NiCoMo2 in Pmmm
functional: r2SCAN
remark: doubtful: it includes the strain energy of another functional's geometry
formation energy: 0.11 eV per atom